First-principles data

At the binary-encounter-Bethe (BEB) theory on Hartree-Fock orbitals with an ωB97M-V threshold level, gaseous CHI3 (name: triiodomethane) (remark: not checked against measurements) shows a Maxwellian EII rate coefficient at kT_e = 2 eV of 9.1e-16 m³/s, a Maxwellian EII rate coefficient at kT_e = 3 eV of 6.5e-15 m³/s, a Maxwellian EII rate coefficient at kT_e = 5 eV of 3.6e-14 m³/s and a Maxwellian EII rate coefficient at kT_e = 10 eV of 1.6e-13 m³/s.
At the binary-encounter-Bethe (BEB) theory on Hartree-Fock orbitals with an ωB97M-V threshold level, gaseous ZrCl2(NMe2)2 (name: dichlorobis(dimethylamido)zirconium) (remark: not checked against measurements; Hartree-Fock's electronic state may differ from DFT's) shows a Maxwellian EII rate coefficient at kT_e = 2 eV of 5.7e-16 m³/s, a Maxwellian EII rate coefficient at kT_e = 3 eV of 4.6e-15 m³/s, a Maxwellian EII rate coefficient at kT_e = 5 eV of 3.1e-14 m³/s and a Maxwellian EII rate coefficient at kT_e = 10 eV of 1.7e-13 m³/s.